DFT-r2SCAN gives Pd2AuGe4 [R-3m] a wavelength (dip in reflectance) of 640 nm and a reflectance (dip in reflectance) of 61 %. r2SCAN+rVV10 predicts that CrTi4Te8 [C2/m] has a formation energy of -0.8 eV per atom. DFT-r2SCAN predicts that Bi6TiO8(PO4)2 [C2] has an energy above hull of 0.0 meV/atom, a cohesive energy of 4.77 eV/atom, a density of 7.79 g/cm³ and a formation energy with spin-orbit coupling of -1.835 eV/atom. DFT-r2SCAN predicts that YPd3Al2 [P63/mmc] has a reflectance (450 nm) of 40 %, a reflectance (550 nm) of 43 %, a reflectance (633 nm) of 53 % and a reflectance (650 nm) of 56 %. DFT-r2SCAN gives TiNbAl2 [P4/mmm] a field gradient Vzz (Ti) of 3.39 ×10²¹ V/m², a field gradient's asymmetry (Ti) of 0.00, a quadrupole coupling size (Ti) of 20.2 MHz, a highest NQR line (Ti) of 4.34 MHz, a field gradient Vzz (Nb) of 4.19 ×10²¹ V/m² and a field gradient's asymmetry (Nb) of 0.00. DFT-r2SCAN gives Ge2Ta2O7 [Cmc21] a mean Bader basin volume (Ge) of 16.1 Å³, a mean Bader basin volume (Ta) of 9.3 Å³ and a mean Bader basin volume (O) of 13.5 Å³. DFT-r2SCAN gives Hf5Sn2 [Cmcm] an interband ε2 (3 eV) of 12 and an interband ε2 (5 eV) of 10. DFT-r2SCAN gives CaLa4Y3S8 [R-3m] a field gradient Vzz (Ca) of 0.29 ×10²¹ V/m², a field gradient's asymmetry (Ca) of 0.00, a quadrupole coupling size (Ca) of 0.290 MHz, a highest NQR line (Ca) of 0.062 MHz, a field gradient Vzz (Y) of 0.61 ×10²¹ V/m² and a field gradient's asymmetry (Y) of 0.49. DFT-HSE06 gives Y3CrO6 [R-3] a computed band gap of 4.8 eV. DFT-r2SCAN gives BaSrCu4 [Immm] a reflectance (450 nm) of 48 %, a reflectance (550 nm) of 50 %, a reflectance (633 nm) of 52 % and a reflectance (650 nm) of 52 %. r2SCAN shifted to the HSE06 gap + spin-orbit coupling gives NaBiSe2 [R-3m] a computed onset above band gap of 0.18 eV, an onset of direct absorption at 10 per μm of 1.76 eV, a direct absorption at 589 nm of 19 per μm and an efficiency of an ideal solar cell 0.5 μm thick by direct absorption of 27.4 %. DFT-r2SCAN gives SrNi5As3 [Cmcm] an interband ε2 (0.5 eV) of 65, an interband ε2 (0.75 eV) of 38, an interband ε2 (1 eV) of 35, an interband ε2 (1.25 eV) of 29, an interband ε2 (1.5 eV) of 22 and an interband ε2 (2 eV) of 17. DFT-HSE06 gives Ra2AmIrO6 [Fm-3m] a computed band gap of 0.2 eV. r2SCAN+U+rVV10 gives Na2TlCrBr6 [R3] a site moments (Cr) of 2.93 μB. r2SCAN+rVV10 shifted to the HSE06 gap gives C16H15CdClN2O2S [P-1] a refractive index at 589 nm (at 43° from b) of 1.64, a refractive index at 589 nm (at 21° from c) of 1.94 and a refractive index at 589 nm (at 43° from a) of 2.43. r2SCAN+U predicts that Na2CuHgF6 [P21/c] has a formation energy of -2.2 eV per atom. DFT-r2SCAN predicts that LaMoN3 [P4mm] has a states at the Fermi level per eV per atom of its element (La 5d) of 0.034, a states at the Fermi level per eV per atom of its element (La 4f) of 0.028, a states at the Fermi level per eV per atom of its element (Mo 4d) of 0.064 and a states at the Fermi level per eV per atom of its element (N 2p) of 0.12. DFT-r2SCAN predicts that CaZn2Ti2O7 [Imm2] has an elastic constant (C11) of 174 GPa, an elastic constant (C12) of 106 GPa, an elastic constant (C13) of 78.7 GPa, an elastic constant (C22) of 179 GPa, an elastic constant (C23) of 92.3 GPa and an elastic constant (C33) of 145 GPa. DFT-r2SCAN predicts that LaMgPt2 [R-3m] has a resistivity times mean free path along worst axis of 30.1 ×10⁻¹⁶ Ω m². r2SCAN+rVV10 gives C26H20N4O18Tb2 [P-1] a shear modulus of 8.5 GPa, a Young's modulus of 22.7 GPa, a Poisson ratio of 0.34, a density of 2.38 g/cm³, a hydrostatic bulk modulus of 21.7 GPa and a universal anisotropy index of 5.2. DFT-r2SCAN predicts that Y5Mg4 [P63/mcm] has a volume of 29 Å³ per atom. DFT-r2SCAN gives Th4Sb3N4 [Amm2] a computed band gap of 0.0 eV. DFT-r2SCAN predicts that Sc3Ag2Al [Cmmm] has an absorption of a small sphere in water (400 to 700 nm) of 22 μm²/μm³ and an absorption of a small sphere in water (700 to 1350 nm) of 7.6 μm²/μm³. DFT-r2SCAN predicts that Y8PdZn2 [C2/m] has a mean Bader basin volume (Y) of 22.7 Å³, a mean Bader basin volume (Pd) of 41.8 Å³ and a mean Bader basin volume (Zn) of 37.5 Å³.